First-principles data

* CoCuAl12 [Cmmm]: r2SCAN mean interatomic distance between cobalt and its 12 nearest neighbouring atoms 2.603 Å
* Mo2Co3Rh3 [Pm]: PBEsol mean interatomic distance between cobalt and its 12 nearest neighbouring atoms 2.600 Å, mean interatomic distance between rhodium and its 12 nearest neighbouring atoms 2.616 Å